LDA gives rock-salt rubidium chloride a Γ-point TO mode frequency of 132 cm-1. In the lab, it shows a zone-centre TO phonon of 118 cm⁻¹ (single crystal, far-infrared absorption). revPBE gives orthorhombic strontium bismuth niobate (remark: the highest polar mode's) a Γ-point TO mode frequency of 830 cm-1. revPBE predicts that K4Nb6O17 (tetrapotassium hexaniobate) [Pna2_1] (remark: the highest polar mode's) has a Γ-point TO mode frequency of 875 cm-1. r2SCAN gives orthorhombic antimony triselenide [Pnma] (remark: the highest polar mode's) a Γ-point TO mode frequency of 234 cm-1. MS2 gives rock-salt KBr [Fm-3m] a Γ-point TO mode frequency of 113 cm-1. Measurements on KBr (Fm-3m) find a zone-centre TO phonon of 118 cm⁻¹ (infrared absorption maximum). r2SCAN+D4 predicts that zinc-blende aluminum arsenide [F-43m] has a Γ-point TO mode frequency of 362 cm-1. Measurements on it find a zone-centre TO phonon of 10.8 THz (cubic). PBE0 gives layered LiCoO2 [R-3m] (remark: the highest polar mode's) a Γ-point TO mode frequency of 633 cm-1. vdW-DF-cx gives rock-salt europium(II) selenide [Fm-3m] a Γ-point TO mode frequency of 150 cm-1. When it is measured, the zone-centre TO phonon is 127 cm⁻¹ (face centered cubic). r2SCAN gives zinc-blende aluminium phosphide [F-43m] a Γ-point TO mode frequency of 439 cm-1. In experiments on it, the zone-centre TO phonon is 54.5 meV (zincblende). HSEsol predicts that m-lanthanum vanadate (remark: the highest polar mode's) has a Γ-point TO mode frequency of 923 cm-1. OFR2 gives rock-salt tin(II) telluride (remark: negative for an imaginary frequency, though too near zero to be told from a real one) a Γ-point TO mode frequency of -15.9 cm-1. When it is measured, the zone-centre TO phonon is 3.2 meV (rock salt, 4 K). revTPSS predicts that zinc-blende indium(III) phosphide has a Γ-point TO mode frequency of 287 cm-1. Experiment gives it a zone-centre TO phonon of 303.7 cm⁻¹ (bulk reference value). BLYP predicts that YbTe [Fm-3m] has a Γ-point TO mode frequency of 91.6 cm-1. In experiments on it, the zone-centre TO phonon is 98 cm⁻¹ (IR). r2SCAN+D4 predicts that double perovskite Cs2NaFeCl6 [Fm-3m] (remark: the highest polar mode's) has a Γ-point TO mode frequency of 249 cm-1. revPBE gives rock-salt YbS [Fm-3m] a Γ-point TO mode frequency of 200 cm-1. In experiments on it, the zone-centre TO phonon is 199 cm⁻¹ (IR). OFR2 gives rock-salt lead(II) telluride a Γ-point TO mode frequency of 38.9 cm-1. As measured, it has a zone-centre TO phonon of 32 cm⁻¹. rVV10 gives LiF [Fm-3m] a Γ-point TO mode frequency of 296 cm-1. Experimentally, LiF (Fm-3m) has a zone-centre TO phonon of 320 cm⁻¹ (NaCl structure, 298 K, IR reflectivity analysis). optB86b-vdW predicts that rock-salt LiCl [Fm-3m] has a Γ-point TO mode frequency of 204 cm-1. When it is measured, the zone-centre TO phonon is 191 cm⁻¹ (table mostly at 300 K). r2SCAN0 predicts that NiO (nickel(II) oxide) [Fm-3m] has a Γ-point TO mode frequency of 406 cm-1. In experiments on it, the zone-centre TO phonon is 401 cm⁻¹ (NaCl type). LDA gives rock-salt sodium iodide a Γ-point TO mode frequency of 131 cm-1. As measured, it has a zone-centre TO phonon of 117 cm⁻¹ (infrared reflectivity oscillator fit). HSE06 predicts that delafossite copper indium oxide (remark: the highest polar mode's) has a Γ-point TO mode frequency of 611 cm-1. PBE+D3 predicts that rock-salt SrSe [Fm-3m] has a Γ-point TO mode frequency of 138 cm-1. Measurements on it find a zone-centre TO phonon of 141 cm⁻¹. optB86b-vdW predicts that rock-salt silver(I) fluoride [Fm-3m] has a Γ-point TO mode frequency of 186 cm-1. In experiments on it, the zone-centre TO phonon is 176 cm⁻¹ (low temperature). B3LYP gives rock-salt rubidium iodide [Fm-3m] a Γ-point TO mode frequency of 62.1 cm-1. Experimentally, it has a zone-centre TO phonon of 74.3 cm⁻¹ (table mostly at 300 K).